{"formula": "an O vacancy with added H and F near the interface of amorphous HfO2 on amorphous SiO2", "case": "1.2 Å into the amorphous HfO2 from interface 1", "xc": "DFT-HSE06", "remark": "one site in one model; a metastable level; this method missed its lab check", "+2/+1 CTL referenced to the VBM of amorphous HfO2 [eV]": 4.54, "+1/0 CTL referenced to the VBM of amorphous HfO2 [eV]": 1.99}
{"formula": "interstitial-type H defect near the boundary of non-crystalline HfO2 on non-crystalline Al2O3", "case": "depth of 5.8 Å in amorphous HfO2 from interface 1, 1 O neighbor(s) in charge state +1, 3 Hf neighbor(s) in charge state -1", "xc": "TASK", "remark": "one site in one model; its depth differs with its charge; the same calculation in HSE06 missed its lab check", "+1/-1 CTL referenced to the VBM of amorphous HfO2 [eV]": 3.54}